- tetragonal CsAgCl2: HSE06 formation energy from the elements -1.36 eV/atom
- CaPdGa2Ge (I4mm): MACE-MPA-0 (machine-learned potential) formation energy from the elements -0.60 eV/atom
- LaY2Ga3N6 (C2): LAK (remark: doubtful: it includes the strain energy of another functional's geometry) formation energy from the elements -1.11 eV/atom
- Ta2MoIr3 (Pmc21): r2SCAN formation energy from the elements -0.56 eV/atom
- SrCuSn2 (Cmcm): SOGGA (remark: doubtful: it includes the strain energy of another functional's geometry) formation energy from the elements -0.48 eV/atom
- Cu2SiTe3 (Cc): r2SCAN (remark: doubtful: it includes the strain energy of another functional's geometry) formation energy from the elements -0.12 eV/atom
- ZrAg4 (Immm): vdW-DF-cx (remark: doubtful: it includes the strain energy of another functional's geometry) formation energy from the elements -0.05 eV/atom
- Cd6ZnHgS6Te2 (P1): r2SCAN formation energy from the elements -0.64 eV/atom
- Sc6S2Se (C2/m): SG4 (remark: doubtful: it includes the strain energy of another functional's geometry) formation energy from the elements -1.13 eV/atom
- SrAgO2 (C2/m): PBEsol formation energy from the elements -1.54 eV/atom
- NiPdAu4Sn8 (C2/m): MACE-MPA-0 (machine-learned potential) formation energy from the elements -0.20 eV/atom
- ScNi2Zn (P4/mmm): PBEsol formation energy from the elements -0.39 eV/atom